First-principles data

V_O in a monoclinic-HfO2(010) stack between TiN(001) electrodes (site in the monoclinic-phase HfO2 film with 4 Hf bonds, 9.4 Å from the electrode's outermost plane at interface 2, 9.4×10¹³ cm⁻²) was studied in DFT (r2SCAN) (remark: one site in one model), where its defect charge q for the Fermi level at that of the electrode equals 0.00 e, its number of electrons transferred from the defect to the electrode (Bader) equals 0.00 and its smallest Hf-Hf separation across the vacancy equals 3.41 Å.
Within LAK, oxygen vacancy defect in an amorphous HfO2 capacitor with top and bottom W(110) electrodes (in the a-HfO2 dielectric, 5.8 Å from the terminating plane of the electrode at interface 1, first shell of 4 Hf, density per area 8.8×10¹³ cm⁻²) (remark: one site in one model) is found to have a defect charge q for the Fermi level at that of the electrode of 0.00 e and a number of electrons transferred from the defect to the electrode (Bader) of 0.05.
one N atom replacing O in a Mo(110)/m-HfO2(010)/Mo(110) heterostructure enriched in O by 5.6 atoms/nm² (site in the monoclinic-phase HfO2 film with 3 Hf bonds, 9.9 Å from the electrode's outermost plane at interface 1, 9.4×10¹³ cm⁻²) was studied in hybrid DFT (HSE06) (remark: one site in one model), where its defect charge q for the Fermi level at that of the electrode equals -1 e, its number of electrons transferred from the defect to the electrode (Bader) equals -0.39, its shortest bond length of the N atom, to Hf equals 1.98 Å and its charge state of the N atom by Bader charge partitioning equals -1.70 e.
Within DFT (r2SCAN), interstitial O in a stack of amorphous HfO2 between Ti3AlC(001) electrodes (9.1 Å from the electrode's outer plane at interface 1, in the amorphous HfO2, 7.2×10¹³ per cm²) (remark: one site in one model; the oxide holds a little charge at the Fermi level) is found to have a defect charge q for the Fermi level at that of the electrode of -2 e.
the O vacancy in Ru(0001)/a-SiO2/Ru(0001) with Δn_O = +1.1 nm⁻² (in the a-SiO2 dielectric, 6.4 Å from the terminating plane of the electrode at interface 2, first shell of 2 Si, density per area 10.5×10¹³ cm⁻²) was studied in hybrid DFT (HSE06) (remark: one site in one model; run without spin), where its defect charge q for the Fermi level at that of the electrode equals 0.00 e, its number of electrons transferred from the defect to the electrode (Bader) equals 0.00 and its smallest Si-Si separation across the vacancy equals 2.35 Å.
V_O defect in a stack of a-HfO2 sandwiched between TaN(001) electrodes, with added O at an areal density of 4.8 nm⁻² (in the a-HfO2 dielectric, 8.1 Å from the terminating plane of the electrode at interface 2, first shell of 3 Hf, density per area 8.0×10¹³ cm⁻²) was studied in DFT (r2SCAN) (remark: one site in one model; only metastable here; another charge is nearly as low), where its defect charge q for the Fermi level at that of the electrode equals 0.00 e, its number of electrons transferred from the defect to the electrode (Bader) equals -0.03 and its smallest Hf-Hf separation across the vacancy equals 3.32 Å.
Within hybrid DFT (HSE06), Al on Hf's site in a stack of amorphous HfO2 between Pt(111) electrodes (9.0 Å from the electrode's outer plane at interface 2, in the amorphous HfO2, at a site bonded to 7 O, 9.9×10¹³ per cm²) (remark: one site in one model; the defect moves or rebonds away from this site; run without spin) is found to have a defect charge q for the Fermi level at that of the electrode of -1 e, a number of electrons transferred from the defect to the electrode (Bader) of -0.42, a shortest bond length of the Al atom, to O of 1.79 Å and a charge state of the Al atom by Bader charge partitioning of 2.57 e.
interstitial O atom in a TiN(001)/amorphous SiO2/TiN(001) structure with 1.7 O/nm² added (6.3 Å from the outer electrode plane, interface 1, amorphous SiO2 region, 8.6×10¹³ per cm²) was studied in hybrid DFT (HSE06) (remark: one site in one model), where its defect charge q for the Fermi level at that of the electrode equals -1 e, its number of electrons transferred from the defect to the electrode (Bader) equals -0.50, its shortest bond length of the O atom, to Si equals 1.67 Å and its charge state of the O atom by Bader charge partitioning equals -0.89 e.
Within DFT (r2SCAN), an O vacancy in a stack of orthorhombic Hf0.5Zr0.5O2 between TiN(111) electrodes with 5.6 more O per nm² (8.8 Å from the electrode's outer plane at interface 2, in the orthorhombic Hf0.5Zr0.5O2, at a site bonded to 1 Hf + 2 Zr, 6.3×10¹³ per cm²) (remark: one site in one model; the oxide holds a little charge at the Fermi level) is found to have a defect charge q for the Fermi level at that of the electrode of 0.00 e.
Within hybrid DFT (HSE06), oxygen vacancy defect in an amorphous HfO2 capacitor with top and bottom Ru(0001) electrodes (in the a-HfO2 dielectric, 5.5 Å from the terminating plane of the electrode at interface 1, first shell of 3 Hf, density per area 10.5×10¹³ cm⁻²) (remark: one site in one model; the defect moves or rebonds away from this site; includes another atom's leaving its site; run without spin) is found to have a defect charge q for the Fermi level at that of the electrode of 2 e, a number of electrons transferred from the defect to the electrode (Bader) of 0.92 and a smallest Hf-Hf separation across the vacancy of 3.47 Å.
an O vacancy in a stack of amorphous Al2O3 between TaN(001) electrodes with 4.8 more O per nm² (5.7 Å from the electrode's outer plane at interface 2, in the amorphous Al2O3, at a site bonded to 3 Al, 8.0×10¹³ per cm²) was studied in DFT (r2SCAN) (remark: one site in one model), where its defect charge q for the Fermi level at that of the electrode equals 0.00 e and its smallest Al-Al separation across the vacancy equals 2.70 Å.
H interstitial in a TaC(001)/monoclinic HfO2(001)/TaC(001) stack (in m-HfO2, 9.1 Å from the electrode surface plane at interface 1, areal density 7.5×10¹³ cm⁻²) was studied in LAK (remark: one site in one model), where its defect charge q for the Fermi level at that of the electrode equals -1 e, its number of electrons transferred from the defect to the electrode (Bader) equals -0.37 and its charge state of the H atom by Bader charge partitioning equals -0.57 e.
an O vacancy in a stack of orthorhombic Hf0.5Zr0.5O2 between W(001) electrodes with 6.0 more O per nm² (in orthorhombic Hf0.5Zr0.5O2, 4.6 Å from the outermost electrode plane at interface 1, site coordinated by 2 Hf and 1 Zr, 7.5×10¹³ cm⁻²) was studied in DFT (r2SCAN) (remark: one site in one model), where its defect charge q for the Fermi level at that of the electrode equals 2 e, its number of electrons transferred from the defect to the electrode (Bader) equals 0.73 and its smallest hafnium–zirconium distance spanning the vacancy equals 3.83 Å.
Within LAK, an O vacancy in a stack of amorphous Ta2O5 between TiN(001) electrodes with 5.2 more O per nm² (6.2 Å from the electrode's outer plane at interface 1, in the amorphous Ta2O5, at a site bonded to 3 Ta, 8.6×10¹³ per cm²) (remark: one site in one model) is found to have a defect charge q for the Fermi level at that of the electrode of 2 e and a number of electrons transferred from the defect to the electrode (Bader) of 0.60.
Within LAK, interstitial O in a stack of amorphous SiO2 between W(110) electrodes with 1.8 more O per nm² (8.6 Å from the electrode's outer plane at interface 2, in the amorphous SiO2, 8.8×10¹³ per cm²) (remark: one site in one model) is found to have a defect charge q for the Fermi level at that of the electrode of -1 e.
Within DFT (r2SCAN), V_O in a monoclinic-ZrO2(010) stack between TiN(001) electrodes (site in the monoclinic-phase ZrO2 film with 3 Zr bonds, 9.8 Å from the electrode's outermost plane at interface 1, 9.2×10¹³ cm⁻²) (remark: one site in one model) is found to have a defect charge q for the Fermi level at that of the electrode of 0.00 e, a number of electrons transferred from the defect to the electrode (Bader) of 0.00 and a smallest Zr-Zr separation across the vacancy of 3.33 Å.
N on O's site in a stack of amorphous HfO2 and amorphous SiO2 between TiN(001) electrodes with 1.7 more O per nm² (10.5 Å from the electrode's outer plane at interface 1 (with the amorphous HfO2) and 1.7 Å from the boundary between the oxides, in the amorphous HfO2, at a site bonded to 3 Hf, 8.6×10¹³ per cm²) was studied in hybrid DFT (HSE06) (remark: one site in one model; the charge is unsure), where its defect charge q for the Fermi level at that of the electrode equals -1 e.
an O vacancy in a stack of amorphous Al2O3 between Ru(0001) electrodes (7.1 Å from the electrode's outer plane at interface 1, in the amorphous Al2O3, at a site bonded to 3 Al, 10.5×10¹³ per cm²) was studied in DFT (r2SCAN) (remark: one site in one model; the charge is unsure), where its defect charge q for the Fermi level at that of the electrode equals 2 e.
oxygen vacancy defect in an amorphous SiO2 capacitor with top and bottom Pt(111) electrodes (in the a-SiO2 dielectric, 10.5 Å from the terminating plane of the electrode at interface 2, first shell of 2 Si, density per area 9.9×10¹³ cm⁻²) was studied in LAK (remark: one site in one model; run without spin), where its defect charge q for the Fermi level at that of the electrode equals 0.00 e and its number of electrons transferred from the defect to the electrode (Bader) equals -0.01.